Simulation summary

r²SCAN predicts that the (001) surface of rutile-type PdF2 [P42/mnm] (5.2 Å film) has a density of states within about 0.2 eV of the Fermi level of 0.699 states/eV per atom.